First-principles data

## beta-Ga₂O₃ [C2/m], point defect C_{O}, Wyckoff position 4i (0.5, 0, 0.76), at the chemical potential limit that most favours the defect
r²SCAN with HSE06 band edges results
remark: further charges may be stable
formation energy with Fermi level in mid gap: 3.52 eV